formula, case, theory, remark, ⁴³Ca Fermi contact coupling [MHz], anisotropic ⁴³Ca hyperfine constant b (A∥ = a + 2b) [MHz]
hexagonal gallium nitride, "Ca-Mg pair (Ca_Ga–Mg_Ga), charge 0, spin 1, about C1 symmetry, nucleus: Ca with 4 N at 2.19 to 2.27 Å, part of the defect, 2.23 Å from the atom with the most spin", DD-PBE0 on HSE06 geometries, the isotropic part lacks core polarization, -15.3, -3.00